Computed values

1. trigonal CaZn₄O₅ (No. 156): Boltzmann equation in the hybrid HSE06 relative coherence contribution to the lattice thermal conductivity at 300 K (BTE, HSE06) 3.12 %, HSE06 Boltzmann-transport lattice thermal conductivity anisotropy (highest/lowest direction) at 300 K 2.46, phonon thermal conductivity κph in the direction where it is lowest, from the Boltzmann equation with HSE06 at 300 K 7.30 W m⁻¹ K⁻¹, mean ratio of phonon linewidth to phonon frequency at 300 K from the Boltzmann equation with HSE06 force constants 1.53 %, orientation-averaged phonon thermal conductivity at 300 K calculated with the HSE06 hybrid functional 14.4 W m⁻¹ K⁻¹
2. rhombohedral BaHgO₂ (No. 166): Boltzmann equation in the hybrid HSE06 relative coherence contribution to the lattice thermal conductivity at 300 K (BTE, HSE06) 1.81 %, HSE06 Boltzmann-transport lattice thermal conductivity anisotropy (highest/lowest direction) at 300 K 1.74, phonon thermal conductivity κph in the direction where it is lowest, from the Boltzmann equation with HSE06 at 300 K 5.68 W m⁻¹ K⁻¹, mean ratio of phonon linewidth to phonon frequency at 300 K from the Boltzmann equation with HSE06 force constants 3.82 %, orientation-averaged phonon thermal conductivity at 300 K calculated with the HSE06 hybrid functional 7.08 W m⁻¹ K⁻¹
3. Na2CdSnS4 (I-4): Boltzmann equation in the hybrid HSE06 relative coherence contribution to the lattice thermal conductivity at 300 K (BTE, HSE06) 5.52 %, HSE06 Boltzmann-transport lattice thermal conductivity anisotropy (highest/lowest direction) at 300 K 1.06, phonon thermal conductivity κph in the direction where it is lowest, from the Boltzmann equation with HSE06 at 300 K 2.37 W m⁻¹ K⁻¹, mean ratio of phonon linewidth to phonon frequency at 300 K from the Boltzmann equation with HSE06 force constants 3.08 %, orientation-averaged phonon thermal conductivity at 300 K calculated with the HSE06 hybrid functional 2.4 W m⁻¹ K⁻¹
4. monoclinic V₂O₃ (No. 15): Boltzmann equation in the hybrid HSE06 relative coherence contribution to the lattice thermal conductivity at 300 K (BTE, HSE06) 1.65 %, mean ratio of phonon linewidth to phonon frequency at 300 K from the Boltzmann equation with HSE06 force constants 0.99 %